Calculated properties

According to r2SCAN+rVV10, the reaction Hf-O + NH3 → Hf-NH2 + H-O of one molecule with one Hf-O bond in a-Hf2Si2O5N2 (at one 2.24 Å bond picked for a low transition state, with the attacked Hf bonded to 6 O, and the leaving O to 1 Si and 2 Hf at angles of 98° and 142° to the bond, before the molecule comes) (remark: a learned potential made the glass) has a Bader charge on the attacked Hf atom of 2.64 e and a Bader charge q(O) of the leaving atom of -1.51 e.
According to r2SCAN+rVV10, the reaction Hf-O + HBr → Hf-Br + H-O of one molecule with one Hf-O bond in a-HfSiO4 (at one 2.01 Å bond picked for a low transition state, with the attacked Hf bonded to 6 O, and the leaving O to 1 Si and 1 Hf at an angle of 103° to the bond, in the product) (remark: a learned potential made the glass; other bonds change too; the molecule falls apart with no barrier; the attacked bond doesn't fully break) has a Bader charge on the attacked Hf atom of 2.60 e, a Bader charge q(O) of the leaving atom of -1.46 e, a net atomic charge of the molecule's Br from Bader analysis of -0.66 e and a q_Bader(transferred H) of 0.67 e.